First-principles data

Rb3B2Ta3O12 (space group P-62m) was studied in GGA-PBEsol (remark: doubtful), where its hole mass (harmonic mean over directions) equals 3.066 m_e.
Within SevenNet-l3i5 (machine-learned potential), the (10-10) surface plane of rhombohedral Ge1 Mg5 (space group #155) (film 9.4 angstroms in thickness) is found to have a surface energy of 0.42 J/m2.
Within GGA-PBE, the Si_Ge^{0} defect (site 4 of 4) in triclinic Ge4 Si1 (space group #2) (30-atom simulation cell) is found to have a mean outward shift of the defect site's first shell of neighbours of -0.045 Å and a largest shift of a host atom of 0.046 Å.
The Cl_O defect (next to 1 Si and 2 Sn) in orthorhombic O8 Si1 Sn3 (space group #65) (sublattice concentration 1/16) was studied in optB88-vdW, where its computed widest gap near the Fermi level equals 0.779 eV and its computed gap between filled and empty levels equals 0.000 eV.
Within r2SCAN+rVV10, a two-dimensional (2D) nanosheet of monoclinic O4 P1 Sb1 (space group #11) (1-layer) is found to have an electron affinity of 1.99 eV.
monoclinic Bi2 Nb2 Se7 Te1 (space group #6) was studied in PBE+D3(BJ), where its density equals 6.786 g/cm³, its mean distance to the nearest neighbour equals 2.634 Å, its lattice constant a equals 7.056 Å, its lattice constant b equals 3.678 Å, its lattice constant c equals 12.11 Å and its β of the conventional cell equals 90.08 °.
The (10-10) surface plane of trigonal Mo1 N2 Ti1 (space group #164) (film 12.2 angstroms in thickness) was studied in GGA-PBE, where its work function equals 4.09 eV.
Within GGA-PBEsol, the (100) surface plane of monoclinic Cr1 Si4 W1 (space group #12) (film 11.5 angstroms in thickness) (remark: doubtful) is found to have a work function of 4.39 eV.